First-principles data

Task: estimate the r²SCAN result for the (110) facet of Mn3Fe intermetallic [Pmmm].
Answer: work function 4.53 eV

Task: estimate the r²SCAN result for magnesium scandium aluminum oxide (MgScAlO4) [R3m].
Answer: shear modulus 81 GPa and Young's modulus 211 GPa

Q: What does r²SCAN give for palladium telluride (Pd6Te) [R-3m]?
A: The net moment is 0.00 μB/atom.

Q: What does r²SCAN give for titanium thallium antimonide (Ti6TlSb) [Pm-3]?
A: The calculated band gap is 0.00 eV.

Task: estimate the PBEsol+DMFT at 600 K with a fixed double counting result for Mn2VGe [I4/mmm] (double counting: fixed, bands: pbesol, kelvin: 600).
Answer: magnetic ions' share of the states at the poorer edge of the gap by DMFT, taken as 0 if there is no gap or a wide band sets it 0.00 %

Q: What does HSE06 give for barium scandium fluoride (Ba3Sc2F12) [P4/mbm]?
A: The calculated band gap is 8.61 eV.

Task: estimate the r2SCAN+rVV10 result for ScPO4·2H2O [P2_1/c].
Answer: bulk modulus 56 GPa

Task: estimate the r²SCAN result for the (101) surface of LaNiGa [Pnma] (no spin).
Answer: surface energy 0.86 J/m2